RhIrCu intermetallic (P6₃mc) | DFT (r2SCAN) | absorptive part of the interband relative permittivity at 3 eV 17 | absorptive part of the interband relative permittivity at 5 eV 5.2
Sr₃Mg₇Zn₂ intermetallic (R-3m) | DFT (r2SCAN) | absorptive part of the interband relative permittivity at 3 eV 6.5 | absorptive part of the interband relative permittivity at 5 eV 1.9